the gas-phase reaction Hf(CH3O)3Cp + cyclo[NHSiH2NHSiH2] → Hf(cyclo[NSiH2NHSiH2])(CH3O)2Cp + CH3OH, second reactant: a molecular model of a silazane ring of two Si; surface modeled: silicon nitride | r2SCAN-D4//ωB97X-D3(BJ) (remark: not checked against measurements; a structure keeps a stray imaginary mode) | reaction enthalpy ΔH_r (298 K): 37.7 kJ mol⁻¹
amorphous In-Ga-Zn-O (In:Ga:Zn = 3:2:1), In atom (bonded to 6 O; 2.74 Å from the defect) at interstitial H (charge -1; as a hydroxyl; nearest metals In at 2.6 Å, In at 2.7 Å, In at 2.9 Å, In at 2.9 Å and Ga at 3.2 Å) | HSE06 on r2SCAN geometries (remark: such values missed their lab check, which had only other elements; a learned potential made the glass; it may ionize in a larger cell; metals trap two of the electrons, and in HSE06 such forms are almost never as stable as charge +1; the sign means little, as η is near 1) | C_Q(¹¹⁵In): 87 MHz
MoFCl4 + Cl⁻ channel of DEA to gaseous MoFCl5 | B2GP-PLYP-D3(BJ)//ωB97X-D3(BJ) (remark: not checked against measurements) | thermochemical threshold at 0 K: -1.88 eV
bare Ir(111), Ga atom (in CH3Ga; bonded to C, and to 3 Ir of the surface) of reacted GaMe3 (split into CH3Ga (on Ir) and 2 × CH3 (on Ir)), coverage 0.98 per nm² | RPBE ΔSCF on r2SCAN+rVV10 geometries (remark: its lab check passed, but had no case like this; its calibration, in a metal, may not carry over; other products may be lower) | Ga 2p3/2 binding energy (referenced to the Fermi level, calibrated to one measured line): 1116.13 eV
OH-covered monoclinic HfO2(-111) (2.3 terminal OH nm⁻², 2.3 bridging OH nm⁻², 2.3 H2O nm⁻²), band of the free O-H stretch of hydrogen-bonded OH2 bonded to Hf (3 modes per cell), 1.3 nm² supercell | r2SCAN+rVV10 | mean bond length ⟨r⟩ of the stretching bonds: 0.969 Å | Cartesian force constant of the bonded pair projected onto the bond axis: 46.6 eV/Å²
gaseous Ru(PhEt), name: (ethylbenzene)ruthenium | PBE0-D3(BJ)//ωB97X-D3(BJ) (remark: not checked against measurements) | vertical ionisation energy (VIE): 6.11 eV | first adiabatic ionization energy: 6.06 eV | EA_vert: 0.40 eV | adiabatic electron affinity (AEA): 0.45 eV | vertical electron detachment energy of the anion: 0.41 eV
reaction Co(tmeda)Cl2* → Co(CH3N(CH2)CH2CH2N(CH3)CH3)Cl2* + H* on Co/Si-terminated CoSi(100), tmeda: tetramethylethylenediamine | r2SCAN+rVV10//rev-vdW-DF2 (remark: this method puts whole depositions too far uphill; the energy of spin polarization is rev-vdW-DF2's; the slab's lower magnetic state isn't used) | reaction energy E_rxn, non-interacting separate adsorbates: 0.42 eV
gas-phase dissociative ionization e⁻ + NsBu2 → CH3CHNCH(CH3)CH2CH3⁺ + C2H5 + 2 e⁻, parent molecule: di-sec-butylaminyl radical | B2GP-PLYP-D3(BJ)//ωB97X-D3(BJ) (remark: not checked against measurements) | thermochemical threshold at 0 K: 9.07 eV
elementary step CH3C(CH)OH* + * → CH3C(CH)O* + H* on Cu(111) | RPBE//rev-vdW-DF2 (remark: not checked against measurements) | reaction energy E_rxn, non-interacting separate adsorbates: 0.05 eV
BuNH2 adsorbed on amorphous SiO2 with 2.1 OSiMe3 and 2.1 OH per nm², 0.69 intact molecules per nm² | r2SCAN+rVV10 (remark: distant slab atoms move, so it may depend on the cell's size; one small patch, and a learned potential made the glass; the surface is metastable, as it has a lower form) | Bader net charge on the adsorbed molecule or its fragments: 0.09 e | ΔE_vac on adsorption: -0.16 eV
Hf0.5Zr0.5O2 in the polar orthorhombic Pca2_1 structure with Ga replacing 6.25% and Sc replacing 6.25% of the cations, charge-balanced by vacancies on 3.12% of the O sites, unstressed, disorder represented by a single Hf14Zr14Ga2Sc2O62 quasirandom cell | DFT-LDA (remark: a more distorted form of the stress-free polar phase is lower) | ⟨ε^S⟩, static relative permittivity: 25.2 | static dielectric tensor component ε_11 at fixed strain, with 1 along the long axis a: 20.5 | constant-strain static dielectric constant, b-axis component: 24.4 | polar-axis (c) static dielectric constant, strain-clamped: 30.8
W at the coincidence interface of Ru(0001) with Al-terminated α-Al2O3(0001), substituting for Ru 1.0 Å from the interface plane, one solute atom per 0.76 nm², matched at 3:1 surface cells, rotated by 30°, Al2O3 strained by -1.6% and -1.6% | r2SCAN meta-GGA (remark: not checked against measurements; an idealized interface, with no sites tried inside the Al2O3; the cell's two interfaces act on each other across the thin layer) | segregation energy from substitutional solution in bulk ruthenium (negative when the solute is bound): 0.05 eV